Compound	Symmetry	Theory	Remark	ΔH$_{f}$ [eV atom⁻¹]
Ga4Se3Te3	Cm	DFT-PBEsol	-	-0.40
TaNbMnB4	Imm2	DFT-HSE06	doubtful: it includes the strain energy of another functional's geometry	-0.66
titanium tantalum silicide (TiTa$_{2}$Si$_{2}$)	P4/mbm	PET-OMat-S (machine-learned potential)	-	-0.67
TaW intermetallic	R3	PET-MAD-S 1.6 (machine-learned potential)	-	0.03